| Formula | Space group | Case | Theory | E_f [eV] |
|---|---|---|---|---|
| Ti2GeSi3 | Pmmn | neutral Ti vacancy, Ti-rich | DFT (r2SCAN) | 2.7 |